Computed values

| Crystal | Symmetry | Method | Result |
|---|---|---|---|
| Ag4Zn2F9 | C2/c | hybrid DFT (HSE06) | calculated VBM–CBM gap 0.00 eV |
| UCo2Zn20 | Fd-3m | DFT (r2SCAN) | DOS(E_F) (with SOC) 0.34 per eV per atom |
| YHfRu2 | P4/mmm | DFT (r2SCAN) | average Bader volume of Y 13.2 Å³; average Bader volume of Hf 14.1 Å³; average Bader volume of Ru 22.4 Å³ |
| Pd6GaGe | P4/mmm | DFT (r2SCAN) | 4d orbital population per Pd atom (occupied states) 9.3; occupied Pd 4d band centre relative to E_F -2.73 eV; 4s orbital population per Ga atom (occupied states) 1.2; occupied Ga 4s band centre relative to E_F -6.37 eV; 4p orbital population per Ga atom (occupied states) 1.9; occupied Ga 4p band centre relative to E_F -3.80 eV |
| Ca2LaGe4 | Immm | DFT (r2SCAN) | ⟨q_Bader⟩(Ca) 1.34 e; ⟨q_Bader⟩(La) 1.41 e; ⟨q_Bader⟩(Ge) -1.02 e |
| Li3DyHo2Te6 | C2/m | r2SCAN+rVV10 | V/N 28.1 Å3/atom |
| ZnC2H6 | P21/c | r2SCAN+rVV10 | 3d orbital population per Zn atom (occupied states) 9.9; centroid of the occupied Zn 3d PDOS (E_VBM = 0) -5.07 eV; 2p orbital population per C atom (occupied states) 3.8; centroid of the occupied C 2p PDOS (E_VBM = 0) -2.90 eV; 1s orbital population per H atom (occupied states) 0.8; centroid of the occupied H 1s PDOS (E_VBM = 0) -5.93 eV |
| EuNiN | P42/mmc | hybrid DFT (HSE06) | calculated single-spin-channel band gap 0.95 eV |
| Mg2CoGe2 | C2/m | DFT (r2SCAN) | magnetic moment per atom 0.00 μB/atom |
| CoIr3 | Imm2 | DFT (r2SCAN) | 3d orbital population per Co atom (occupied states) 7.6; occupied Co 3d band centre relative to E_F -2.91 eV; 5d orbital population per Ir atom (occupied states) 7.9; occupied Ir 5d band centre relative to E_F -3.92 eV |
| LaAcBiN | P4/nmm | r2SCAN+rVV10 | E(VB) − E(VB−1) 0.02 eV |
| V2MoGe | P42/mmc | DFT (r2SCAN) | ⟨q_Bader⟩(V) 0.59 e; ⟨q_Bader⟩(Mo) -0.12 e; ⟨q_Bader⟩(Ge) -1.07 e |
| LaPdCu | C2/m | DFT (r2SCAN) | zz component of the La electric-field-gradient tensor in its principal axis system 4.25 ×10²¹ V/m²; La-site field-gradient asymmetry parameter 0.38; La quadrupolar coupling magnitude 21.2 MHz; highest nuclear quadrupole resonance frequency of lanthanum 4.47 MHz; zz component of the Pd electric-field-gradient tensor in its principal axis system 7.85 ×10²¹ V/m²; Pd-site field-gradient asymmetry parameter 0.25 |
| AcAu2Br8 | I422 | r2SCAN+rVV10 | DOS(E_F) (with SOC) 0.39 per eV per atom |
| C15H7BBr4F2N2 | C2/c | r2SCAN+rVV10 shifted to the HSE06 gap | static index of refraction (electronic only) 2.02; high-frequency dielectric constant ε_∞ 4.08; index of refraction at 589 nm 2.59; Δn (long-wavelength limit) 0.684; birefringence at a wavelength of 589 nm 1.823; photon energy at which the direct absorption coefficient reaches 1 μm⁻¹ 2.22 eV |
| Na2MoBr6 | R-3 | r2SCAN+U+rVV10 | electron effective mass m* 1.60 m_0 |
| Rb3Ac(AsO4)2 | P-3m1 | DFT (r2SCAN) | density of states effective mass for electrons 0.43 m_0; 300 K effective density of conduction-band states N_C 7.1e+18 cm^-3; ΔE to next CB 1.67 eV; hole effective mass 6.3 m_0; valence-band density-of-states effective mass 11 m_0; effective valence band density of states (300 K) 9.3e+20 cm^-3 |
| K2CAsPO7 | P21/m | r2SCAN shifted to the HSE06 gap | photon energy at which the direct absorption coefficient reaches 1 μm⁻¹ 5.81 eV; calculated optical absorption onset relative to E_g 0.02 eV; photon energy at which the direct absorption coefficient reaches 10 μm⁻¹ 5.81 eV; optical absorption coefficient for vertical transitions at a wavelength of 589 nm 0.00 per μm; η_max of an ideal 0.5 μm thick solar cell (direct transitions only) 0.0 % |
| CaLa2Sn | P4/mmm | DFT (r2SCAN) | abs. cross section per particle volume (small sphere in water, 400–700 nm) 20 μm²/μm³; abs. cross section per particle volume (small sphere in water, 700–1350 nm) 6.2 μm²/μm³ |
| Co2HfGa | P4/mmm | DFT (r2SCAN) | ε_1 at 633 nm 13; imaginary part of the dielectric function at 633 nm 16 |
| Ag2InBSe4 | I-4 | r2SCAN shifted to the HSE06 gap | n_⊥c (λ = 589 nm) 3.14; refractive index n_c at 589 nm 3.09 |
| Mo2Rh9Ir | P-1 | DFT (r2SCAN) | average Bader volume of Mo 12.4 Å³; average Bader volume of Rh 14.2 Å³; average Bader volume of Ir 15.7 Å³ |
| Cu3AuZn2 | C2/c | DFT (r2SCAN) | V/N 13.4 Å3/atom |
| NaMg3(HPO4)2(PO4) | C2/c | DFT (r2SCAN) | nearest-neighbour H–O distance 1.05 Å; nearest-neighbour P–O distance 1.52 Å; nearest-neighbour Mg–O distance 2.03 Å; nearest-neighbour Na–O distance 2.31 Å |